Simulation summary

We ran DFT (PBEsol) on orthorhombic In₇P₃As₃Sb (space group Imm2) and found that its softest optical mode frequency at q = 0 (negative if unstable) is 31.05 1/cm.
We ran DFT (PBEsol) on monoclinic ordered Cu₃VS₂Te₀.₅Se₁.₅ (space group Cm) ((001) biaxial strain, ε = -0.5%) (remark: doubtful) and found that its effective mass of electrons is 1.47 m₀.
When tetragonal Li₂GeCl₄ (space group I4/mmm) (lattice parameters set to Li₂GeBr₄ values) is calculated with DFT-LDA, the effective mass of electrons is 0.30 m₀.
We ran DFT (PBEsol) on trigonal Rb₂NaTa₃S₉ (space group P-3m1) and found that its N(E) within ~0.4 eV of E_F is 0.318 states/eV per atom.
In experiments on YNbO4 (C2/c), the band gap is 4.1 eV. We ran DFT (PBEsol) on tetragonal YNbO₄ and found that its theoretical VBM–CBM gap is 3.8 eV.
When Ba2HfZrF12 (space group C222) is calculated with HSE06 hybrid DFT, the longest center-to-vertex distance in the Zr coordination polyhedron is 2.235 angstrom.
When monoclinic PSeCl (space group P2₁/m) is calculated with rev-vdW-DF2, the extinction coefficient k at 193 nm is 1.862.
When monoclinic Ca₂RuRhO₆ (space group C2/m) is calculated with mBEEF, the theoretical VBM–CBM gap is 0.0 eV.
When trigonal Ge₂PbS₃ (space group P-3m1) is calculated with DFT-LDA, the enthalpy of formation is -0.5 eV per atom.
We ran WC on cubic Cr₄PdAlS₈ (space group F-43m) (AFM ↑↑↓↓) and found that its magnetization M is 0.0 μ_B/atom.
When tetragonal BeCd₃S₄ (space group I-42m) is calculated with r2SCAN meta-GGA, the Debye temperature from elastic wave velocities is 279.5 K.
When orthorhombic Sr₂HgPAs (space group Cmc2₁) is calculated with LC-ωPBE, the theoretical direct band gap is 5.174 eV.
We ran HSE06 hybrid DFT on monoclinic ordered W₀.₂₅Mo₀.₇₅P₁.₅Sb₀.₅ (space group Cm) and found that its N(E) within ~0.4 eV of E_F is 0.131 states/eV per atom.
When orthorhombic Nb₃SnC (space group Cmcm) ((100) biaxial strain, ε = +3%) is calculated with PET-OMat-S (machine-learned potential), the strain energy E_s is 18.35 meV/atom and the mean in-plane stress (negative in compression) is 4.788 GPa.
When SrHfSb (space group I4/mmm) is calculated with LAK (remark: doubtful: it includes the strain energy of another functional's geometry), the enthalpy of formation is -0.6 eV per atom.
When monoclinic Li₂ZnSiO₄ (space group C2/m) is calculated with r2SCAN meta-GGA, the theoretical VBM–CBM gap is 4.5 eV.